When LiSrP (P-6m2) (-1.2% isotropic strain within the (11-20) plane) is calculated with PBEsol, the strain energy is 2.169 meV/atom and the average of the two in-plane principal stresses (tension taken as positive) is -1.358 GPa.